Simulation summary

SOCl2 on α-cristobalite SiO2(101) with 2.4 trimethylsiloxy and 2.4 OH groups per nm², molecular adsorption, coverage 0.61 nm⁻² | ωB97M-V//r²SCAN+rVV10 (remark: not checked against measurements; distant slab atoms move, so it may depend on the cell's size; one of several forms of this termination; at best metastable, as a reacted form is lower in r2SCAN+rVV10) | adsorption energy (negative if bound) -0.59 eV